r²SCAN gives a zirconium–sulfur defect pair (Zr_{Si}–S_{O}) in alpha-quartz silica (space group #154) (spin-polarized, total moment 1 μB at charge state -1 and 0 μB at charge state -2) (remark: it has rearranged away from the named sites; one vibration describes it poorly; such values missed their lab check) a Huang Rhys factor (charge -1, from the geometry of charge -2) of 100, an effective phonon energy (charge -1, along the -1/-2 configuration coordinate) of 17 meV, an effective phonon energy (charge -2, along the -1/-2 configuration coordinate) of 26 meV and an emission width at 0 K (hole capture at charge -2) of 0.60 eV.